* Ti3NbGa2C2 (P3m1): r2SCAN field gradient Vzz (Nb) 2.30 ×10²¹ V/m², field gradient's asymmetry (Nb) 0.00, quadrupole coupling size (Nb) 17.8 MHz, highest NQR line (Nb) 2.97 MHz
* Li2PaNpO6 (R-3): r2SCAN volume 12.9 Å³/atom
* PuNi3-type PrNi₃: r2SCAN energy of formation -0.23 eV/atom
* tetragonal HfZr₃Ni₂ (P4mm, #99): r2SCAN nearest neighbours (Hf–Ni) 2.74 Å, nearest neighbours (Zr–Ni) 2.78 Å
* monoclinic YbP₅ (P2₁/m, #11): r2SCAN net moment 0.00 μB/atom
* C9H14Br2N4 (P21/m): r2SCAN+rVV10 electrons per atom (filled shells, Br 4p) 5.7, band centre from the valence band top (filled shells, Br 4p) -0.38 eV
* tetragonal Cs₄Ca₃Cl₁₀ (I4/mmm, #139): r2SCAN+rVV10 distance to the next valence band 0.00 eV
* tetragonal BaAu₄Al₈Ge (P4mm, #99): r2SCAN energy of formation -0.53 eV/atom
* trigonal Hf₃ZrC₂Te₂ (P3m1, #156): r2SCAN nearest neighbours (Hf–C) 2.32 Å, nearest neighbours (Zr–C) 2.37 Å, nearest neighbours (Hf–Te) 2.94 Å
* monoclinic Cu₅Au₄Zn₂ (P2/m, #10): r2SCAN interband ε2 (0.5 eV) 128, interband ε2 (0.75 eV) 64, interband ε2 (1 eV) 34, interband ε2 (1.25 eV) 17, interband ε2 (1.5 eV) 11, interband ε2 (2 eV) 7.5
* triclinic Y₂W₂O₇(TeO₃)₂ (P1̄, #2): r2SCAN electron density of states mass 8.8 m_e, effective density of conduction states at 300 K 6.5e+20 per cm³, distance to the next conduction band 0.06 eV, hole mass 4.1 m_e, hole density of states mass 4.7 m_e, effective density of valence states at 300 K 2.6e+20 per cm³
* triclinic C₃₈H₃₂Cl₄Si₂ (P1̄, #2): r2SCAN+rVV10 hole mass (at 15° from b) 0.81 m_e, hole mass (at 21° from the normal to the bc plane) 5.8 m_e
* LaPt2Si2 (P21/c): r2SCAN nearest neighbours (Pt–Si) 2.43 Å, nearest neighbours (La–Si) 3.19 Å
* rhombohedral Li₂PdTeO₆ (R3, #146): HSE06 theoretical band gap 3.69 eV
* cubic LiTl₂ScCl₆ (Fm3̄m, #225): r2SCAN+rVV10 electrons per atom (filled shells, Tl 6s) 2.0, band centre from the valence band top (filled shells, Tl 6s) -2.55 eV, electrons per atom (filled shells, Tl 6p) 0.6, electrons per atom (filled shells, Sc 3d) 1.5, electrons per atom (filled shells, Cl 3p) 5.5, band centre from the valence band top (filled shells, Cl 3p) -1.41 eV
* orthorhombic TiRhPdPt (Pmmm, #47): r2SCAN theoretical band gap 0.00 eV